* TiMn7Ge4 (C2/m): PET-OMat-S (machine-learned potential) (remark: doubtful: the cell and its end members may not have kept one structure) E_mix (ref. Mn₂Ge and Ti₂Ge, both I4/mmm) -3.207 meV atom⁻¹
* Ti5Mn3Ge4 (C2/m): mBEEF (remark: doubtful: it includes the strain energy of another functional's geometry) E_mix (ref. Mn₂Ge and Ti₂Ge, both I4/mmm) -139.6 meV atom⁻¹